Simulation summary

Within rev-vdW-DF2//r²SCAN+rVV10, the reaction aniline → NHPh* + H* (by N-H scission) on 1 ML H(fcc)/Ru(0001) (1.01 nm² supercell) (remark: not checked against measurements) is found to have a reaction energy (from the separated reactants to the adsorbed products) of 1.12 eV.

the dissociation step *SiClCH3 → *CH3 + *SiCl on the (110) facet of Mo was studied in RPBE//rev-vdW-DF2 (remark: not checked against measurements), where its reaction energy (each species adsorbed separately) equals -0.72 eV.